Task: estimate the hybrid DFT (HSE06) result for conduction electrons in HoBi2O4Cl [P4/mmm].
Answer: thermoelectric power (TEP) at 900 K with doping of 1e+18 per cubic centimetre -480 uV/K, thermoelectric power (TEP) at 900 K with doping of 1e+19 per cubic centimetre -285 uV/K and thermoelectric power (TEP) at 900 K with doping of 1e+20 per cubic centimetre -116 uV/K

Q: What does DFT (r2SCAN) give for Ca2NiCoN2 [Pmmm]?
A: The formation energy per atom is -0.74 eV per atom.

Q: What does hybrid DFT (HSE06) give for SrAg2SnSeS3 [P1]?
A: The high-frequency dielectric constant ε∞ is 6.21, the index of refraction is 2.49, the birefringence Δn is 0.273, the sub-bandgap reflectance is 0.183 and the electronic polarizability volume is 29.3 Å³ per formula unit.

Task: estimate the HSE06 + spin-orbit coupling result for holes in AgInSeS [Cc].
Answer: thermoelectric power (TEP) at 600 K with doping of 1e+18 per cubic centimetre 611 uV/K, thermoelectric power (TEP) at 600 K with doping of 1e+19 per cubic centimetre 416 uV/K, thermoelectric power (TEP) at 600 K with doping of 1e+20 per cubic centimetre 240 uV/K and thermoelectric power (TEP) at 600 K with doping of 1e+21 per cubic centimetre 112 uV/K